Crystal, Symmetry, System, Functional, Result, experiment
MnSe, Amm2, -, B3LYP, calculated largest spacing between adjacent energy levels near the Fermi level 2.739 eV; calculated highest occupied to lowest unoccupied eigenvalue gap 2.739 eV; maximum spin magnetic moment on a single atom 4.492 μ_B, "MnSe (NaCl type, Fm-3m): band gap 2.5 eV"
Ta4WC5, C2/m, -, PBEsol, electronic DOS in a window of about ±0.2 eV centered on the Fermi energy 0.328 states/eV per atom; polycrystalline shear modulus in the Voigt-Reuss-Hill approximation 226.3 GPa; Young's modulus E in the Hill approximation 558.9 GPa; ν (Hill average) 0.235; longitudinal sound velocity vl (polycrystalline) 6.625 km s⁻¹; polycrystalline transverse sound velocity 3.899 km s⁻¹, -
CaPt4Au8, C2/m, "neutral antisite Au on the Pt sublattice (Au_Pt), 26-atom host supercell", r²SCAN, electronic DOS in a window of about ±0.4 eV centered on the Fermi energy 0.398 states/eV per atom, -
HfNbTi3C5, I4mm, -, PBEsol, softest optical mode frequency at q = 0 (negative if unstable) 130.0 cm^-1, -
Ge3Se2Te (010) surface, P2_1/m, 4.0 Å thin film, r²SCAN, IP 5.28 eV, -
Cs2Ge3Te5 (010) surface, C2/m, 4.3 Å thin film, AM05, CBM depth below vacuum 3.31 eV, -
Heusler YAg2In (110) surface, -, 4.9 Å thin film, HSE06, calculated band-gap energy 0.00 eV, -
KAuO2 (100) surface, Cmcm, 8.7 Å thin film, r²SCAN, surface energy 0.23 J/m^2, -